Simulation summary

r2SCAN+rVV10 predicts that Al(111) with a top layer of composition Al0.75Pb0.25 (remark: the added element's arrangement is assumed) has a work function of 3.82 eV.

HSE06 hybrid DFT gives the O–Si complex (O_{As}–Si_{Al}) in B3 AlAs (lowest-energy configuration for each charge state) (remark: the pair may not be bound; not checked against measurements) a change in defect formation energy at -1.5% volumetric strain under hydrostatic deformation, charge state +2, Fermi level at the VBM of -53 meV, a change in defect formation energy at +1.5% volumetric strain under hydrostatic deformation, charge state +2, Fermi level at the VBM of 41 meV, a formation energy relative to the unstrained crystal at -2% biaxial strain in the (001) plane, most stable orientation, defect charge +2, Fermi energy at the valence band edge of -103 meV, a formation energy relative to the unstrained crystal at +2% biaxial strain in the (001) plane, most stable orientation, defect charge +2, Fermi energy at the valence band edge of 211 meV, a change in defect formation energy at -1% strain under uniaxial stress along [110] for charge state +2, most favorable orientation, Fermi level at the VBM of 10 meV and a change in defect formation energy at +1% strain under uniaxial stress along [110] for charge state +2, most favorable orientation, Fermi level at the VBM of 43 meV.

r2SCAN+rVV10 gives the band of the bend of SiH bonded to Ge and two Si (2 modes per cell) at the reacting site after the step SiH3CH3(g) → SiH2CH3* + H* (at the two atoms of one dimer (bare Si and bare Ge)) on bare silicon (001) surface with a 2×1 reconstruction (cell area 2.4 nm²) (remark: not checked against measurements; the product may have lower forms) an IIR per cell (E ⊥ surface) of 0.4 km/mol.

DD-PBE0 on HSE06 geometries gives Ga on Si's site next to P on Si's site in alpha-quartz SiO2 in P3221 (charge +1, spin 1/2, about C1 symmetry, nucleus: O with 1 Si at 1.69 Å and 1 Ga at 1.92 Å, with the most spin) (remark: HSE06, which gave the structure, may spread the hole too far) a ¹⁷O isotropic hyperfine coupling constant of -66.8 MHz, a ¹⁷O anisotropic hfi parameter (A∥ − a)/2 of -136 MHz, a nuclear quadrupole coupling constant of ¹⁷O of -14.7 MHz and a net spin within the atom's Voronoi cell of 0.912 electrons.

r2SCAN meta-GGA predicts that Se-substituted polar orthorhombic ZrO2 (Pca2_1) with Se on 3.12% of the anion sites (zero stress, Zr32O62Se2 supercell, single domain, axis 1 ∥ long axis, axis 3 ∥ P (fluorite reference)) (remark: not checked against measurements) has a piezoelectric stress constant e33 of -1.61 C m⁻², a piezoelectric stress constant e31 of -1.74 C m⁻², a piezoelectric stress constant e32 of -2.40 C m⁻², a piezoelectric stress constant e15 of -0.29 C m⁻² and a piezoelectric stress constant e24 of 0.64 C m⁻².

B3LYP-D4/C-PCM predicts that the second transition state in the aqueous cleavage of the Si-O bond of Si(OSiH3)2(OH)-OH (a cluster model of SiO2) by two HF (3 further explicit waters, etchant at 1 mol/L, its parts already together, associative path; at this point: H transfer) has a Si–O distance to the leaving group of 1.804 angstrom and an imaginary frequency (absolute value) of 547 cm^-1.

optB86b-vdW on r2SCAN geometries gives Ti-site Cd (Cd_{Ti}) in Ti2AlN in P63/mmc, hexagonal (remark: not checked against measurements) a solution energy of Cd relative to bulk Cd and bulk Ti of 3.54 eV.

r2SCAN meta-GGA predicts that tantalum grain-boundary diffusion along the CSL Σ5 (210)[001] symmetric tilt boundary in face-centred cubic iridium (remark: this method missed its lab check) has an Em of the Ta–vacancy complex on Ir sites, ∥ [001] of 1.87 eV, an Em of the Ta–vacancy complex on Ir sites, ∥ [1-20] of 1.91 eV, a barrier to tantalum migration by an interstitial or interstitialcy mechanism along [001] of 1.93 eV and a barrier to tantalum migration by an interstitial or interstitialcy mechanism along [1-20] of 2.41 eV.

RPBE ΔSCF on r2SCAN+rVV10 geometries predicts that a Mg atom (bonded to 6 C, and to N of the surface) of intact adsorbed MgCp2 on clean TiN(100) (adsorption density 0.86 nm⁻²) (remark: not checked against measurements; partly dissociated, with a bond stretched by over 18%) has a core-level Mg 2p3/2 binding-energy shift (relative to Mg bonded to 10 C in gaseous MgCp2, after adding the adsorbate-free surface's work function) of -2.45 eV.

binary-encounter-Bethe (BEB) theory on G0W0 levels//ωB97X-D3(BJ) predicts that gaseous CH3CF=CH2 (name: 2-fluoropropene) (remark: not checked against measurements) has a Maxwellian electron-impact ionization rate coefficient at Te = 2 eV of 1.3e-16 m³/s, a Maxwellian electron-impact ionization rate coefficient at Te = 3 eV of 1.2e-15 m³/s, a Maxwellian electron-impact ionization rate coefficient at Te = 5 eV of 8.5e-15 m³/s and a Maxwellian electron-impact ionization rate coefficient at Te = 10 eV of 5e-14 m³/s.

LAK on r2SCAN geometries predicts that the O atom (of those within 4 Å) whose 1s level changes most at an O vacancy (charge +2) in amorphous gallium-zinc oxide (2:1 Ga:Zn) (remark: such values missed their lab check; a learned potential made the glass; some sites include a lasting rearrangement of the glass) has a mean absolute value of C_Q(O-17) over the 9 sites bonded to 3 Ga of 5.73 MHz, a ¹⁷O NMR quadrupolar coupling magnitude abs(C_Q), averaged over the 3 sites with 3 O–Ga and 1 O–Zn bonds each of 3.55 MHz and a ¹⁷O NMR quadrupolar coupling magnitude abs(C_Q), averaged over the 3 sites with 1 O–Ga and 3 O–Zn bonds each of 4.01 MHz.

transition-state theory on rev-vdW-DF2//r2SCAN+rVV10 gives the reaction Al-N-H* + TiCl4 → Al-N-TiCl3* + HCl (next cycle's ligand exchange; following N-H* + AlMe3 → N-AlMe2* + CH4 and then N-AlMe2* + NH3 → N-AlMe(NH2)* + CH4 and then N-AlMe(NH2)* + NH3 → N-Al(NH2)2* + CH4; the grafted Al is bonded to one N and two NH2 of the surface) on β-Si3N4(0001) with NH2 at 6.0 × 10¹⁴ cm⁻² and NH at 6.0 × 10¹⁴ cm⁻² (1.50 nm² supercell) (remark: r2SCAN+rVV10 missed its lab check on barriers; the products lie above the transition state) a base-10 logarithm of the forward reaction rate constant (s⁻¹) from the adsorbed complex at 100 °C of -2.6, a base-10 logarithm of the forward reaction rate constant (s⁻¹) from the adsorbed complex at 200 °C of 0.7, a base-10 logarithm of the forward reaction rate constant (s⁻¹) from the adsorbed complex at 300 °C of 2.8 and a base-10 logarithm of the forward reaction rate constant (s⁻¹) from the adsorbed complex at 400 °C of 4.2.